second intermediate in the aqueous cleavage of the Si-O bond of Si(OSiH3)2(OH)-OH (a cluster model of SiO2) by HF with H3O⁺, 3 further explicit waters, etchant at 1 mol/L, its parts already together, associative path; at this point: adduct by B3LYP-D4/C-PCM → interatomic distance r(Si-O) for the bond to the departing group 1.655 Å, interatomic distance between Si and F in the new bond 1.695 Å, bond angle between the newly attached and departing groups 95 °
gaseous Si(vinyl)Cl2, name: dichloro(vinyl)silicon by ωB97M-V//ωB97X-D3(BJ) → proportion of Si 3p character in the extra electron's orbital in the optimised anion structure 40 %, proportion of Si 3s character in the extra electron's orbital in the optimised anion structure 27 %, proportion of Cl 3p character in the extra electron's orbital in the optimised anion structure 19 %, proportion of C 2p character in the extra electron's orbital in the optimised anion structure 6 %, r_rms of the extra electron's orbital in the relaxed anion 1.9 Å
cleavage of the Si–N bond of Si(OH)2-NH in cyclic Si(OH)2NH(SiH2NH)3, a cluster model for silicon nitride, by aqueous HF2⁻, 3 additional explicit water molecules, 1 M etchant, associative pathway, not the lowest path found by ωB97M-V/SMD//B3LYP-D4 (remark: this method missed its lab check; ωB97M-V's Si-N barriers are far below those from measured etch rates) → ΔG‡ at 25 °C (maximum rise in G from the reactants or any prior minimum) 60.5 kJ/mol
amorphous InGaZnO4, O atom (bonded to 1 In, 1 Ga and 2 Zn; 3.68 Å from the defect) at an O vacancy holding one H (charge +1; as H on metal; the missing O was bonded to 2 In and 1 Zn; nearest metals In at 2.1 Å, In at 2.1 Å, Zn at 2.3 Å, Ga at 2.9 Å and Zn at 3.1 Å) by DFT (r2SCAN) (remark: such values missed their lab check; a learned potential made the glass; the structure isn't a minimum in HSE06) → ¹⁷O quadrupolar coupling constant C_Q -3.10 MHz, asymmetry parameter η of the electric field gradient tensor 0.88